DFT results

Si3≡Si• dangling bond near the HfO₂/Si(001) interface, 0.6 Å into the Si from interface 1, the upper (001) face of Si against HfO2, total charge -1, reaction: Si-H + H in a bond of the channel → bare Si + H2 by HISS (remark: one path at one site in one model; the products have a lower arrangement; the same calculation in HSE06 missed its lab check) -> energy of the final state relative to the neutral dangling bond alone, H2 in the gas and an electron at the conduction edge of Si 0.28 eV